{"compound": "cubic Heusler Ni2MnGa", "system": "+0.75% strain applied along the [111] axis", "method": "PBE", "DOS within ~0.2 eV of E_F [states/eV per atom]": 0.678, "average v_F [10⁵ m/s]": 4.235, "spin polarization near the Fermi level [%]": -33.22, "largest atomic spin magnetic moment [Bohr magnetons]": 3.228, "observed": "unstrained Ni2MnGa (L2_1 austenite, Fm-3m): ordered moment 3.84 μB (for Mn, neutron diffraction)"}
{"compound": "Sb2S3", "system": "sheet", "method": "LDA", "electron affinity [eV]": 5.28}
{"compound": "PbMg3S2Se2", "space_group": "Cmmm", "method": "PBEsol", "remark": "without LO-TO splitting", "highest optical phonon frequency at Γ [cm⁻¹]": 289}
{"compound": "AlTaC2 (aluminum tantalum carbide)", "space_group": "P4/mmm", "method": "MACE-MPA-0 (machine-learned potential)", "mean atomic volume [Å³/atom]": 10.7}
{"compound": "AlWN2 (aluminum tungsten nitride)", "space_group": "P-3m1", "method": "PBE", "DOS within ~0.2 eV of E_F [states/eV per atom]": 0.242, "average v_F [10⁵ m/s]": 7.199}
{"compound": "Ca3Ag3As2P", "space_group": "P3", "method": "PET-OMat-S+D3(BJ) (machine-learned potential)", "ΔH_f [eV per atom]": -0.81}
{"compound": "HfZrS2Se2", "space_group": "P-3m1", "system": "+2% biaxial strain in the (0001) plane", "method": "PBE+D3(BJ)", "ε_zz (z normal to the (0001) plane) [%]": -0.855}
{"compound": "Ga2PI", "space_group": "P3m1", "method": "PET-MAD-S 1.6 (machine-learned potential)", "remark": "doubtful: it includes the strain energy of another functional's geometry", "ΔH_f [eV per atom]": -0.17}